DFT results

Compound & Symmetry & Case & Theory & Remark & Electron work function [eV] \\
\hline
BaGaSbF & No. 129 & (100) surface, slab thickness = 7.2 Å & HSE06 & doubtful & 3.02 \\
Mg$_{6}$MnGa$_{2}$ & - & (10$\bar{1}$0) surface slab, with a thickness of about 14 Å, orientation given in the ordered crystal's own axes & PBEsol & not the ground state & 3.87 \\
NiAuSn$_{2}$ & No. 59 & (001) surface, slab thickness = 9.0 Å & r2SCAN & - & 4.59 \\
Cr$_{2}$AlB$_{2}$ MAB phase & - & (100) surface, slab thickness = 4.4 Å & PBEsol & - & 4.33 \\
Zr$_{2}$TiC$_{2}$ & No. 12 & (010) surface, slab thickness = 9.3 Å & PBEsol & - & 3.72 \\
MgAg$_{3}$Zn$_{3}$ & No. 176 & (10$\bar{1}$0) surface, slab thickness = 13.0 Å & HSE12 & - & 4.49 \\
Mg$_{3}$Y$_{2}$Sc & No. 123 & (110) surface, slab thickness = 5.2 Å & r2SCAN & - & 3.50 \\
Sc$_{6}$Al$_{2}$O & No. 225 & (111) surface, slab thickness = 15.2 Å & r2SCAN & - & 3.88 \\